B2GP-PLYP-D3(BJ)//ωB97X-D3(BJ) gives the gas-phase dissociative ionization e⁻ + 2-C4F8 → CF3CFCCF3 + F⁺ + 2 e⁻ (parent molecule: (E)-octafluoro-2-butene) (remark: this method's mean absolute error is over its lab check's limit) an Eth (thermochemical, 0 K) of 22.38 eV.
ωB97M-V//ωB97X-D3(BJ) gives ScH⁺ formation from gas-phase ScH2 (e⁻ + ScH2 → ScH⁺ + H + 2e⁻) (remark: not checked against measurements) an Eth (thermochemical, 0 K) of 8.96 eV.